Sr2Pt3Ga4Sn in P-4m2, K substituting for Sr, 1 in 8; PET-OMat-S (machine-learned potential); substitution energy 1.64 eV
As1 Ca1 Zn1 in C2/m, monoclinic, (110) surface, 11.6 Å film; r²SCAN; surface energy 1.05 J/m2
Ni1 O3 Pt1 in R-3, rhombohedral; GGA-PBEsol (remark: not the ground state); hole mass (harmonic mean over directions) 1.366 m_e; shear modulus (Hill average) 73.70 GPa; Young's modulus (Hill average) 198.0 GPa; elastic constant C11 332.7 GPa; elastic constant C12 174.1 GPa; elastic constant C13 164.9 GPa
Nb2 Pt1 Se6 in C2/m, monoclinic, isolated sheet, 2 layers; r2SCAN+D3(BJ); calculated band gap 0.00 eV
Ga1 Ti3 Zn2 in P4/mmm, tetragonal, (101) surface, 8.1 Å film; HSE (remark: doubtful: it includes the strain energy of another functional's geometry); surface energy 2.11 J/m2
Al2 O4 Sr1 in Ama2, orthorhombic, N_{O} (site 1 of 3), 12.5% N; r²SCAN; net spin moment of the cell 1 μB; largest spin moment on one atom 0.619 μB
AgZn4 in C2/m, (100) surface, 11.8 Å film; HSEsol (remark: doubtful: it includes the strain energy of another functional's geometry); surface energy 0.82 J/m2
Ge2 W1 in I4/mmm, tetragonal, Au_{W}, 1 in 9; HSE; substitution energy 2.60 eV
Ga1 La2 Pd1 in P4/mmm, tetragonal; GGA-PBEsol; formation energy -0.62 eV/atom
Ga2 Sn1 Sr1 Zn1 in Imm2, orthorhombic, (100) surface, 4.5 Å film; r²SCAN (remark: doubtful); density of states within about 0.2 eV of the Fermi level 0.482 states/eV per atom
Br2 Sn1 in P63/m, hexagonal, (10-10) surface, 14.3 Å film; r²SCAN; surface energy 0.06 J/m2
SrFe2P2 in I4/mmm, (101) surface, 3.6 Å film; GGA-PBEsol; calculated band gap 0.00 eV; vs expt.: bulk SrFe2P2 (I4/mmm): band gap 0 eV (a metal, no gap)